formula & space group & method & remark & ω_max(Γ) [cm⁻¹] \\
\hline
Ni₃AuCu₂Sb₂ & Amm2 & MACE-MPA-0 (machine-learned potential) & without LO-TO splitting & 181 \\
Ga₅C₃N & P6₃mc & GGA-PBEsol & without LO-TO splitting & 693 \\
Cs₄Li₂PBi & Amm2 & MACE-MPA-0 (machine-learned potential) & without LO-TO splitting & 481 \\
NiW₈ & I4/mmm & EAM (force field) & without LO-TO splitting & 211 \\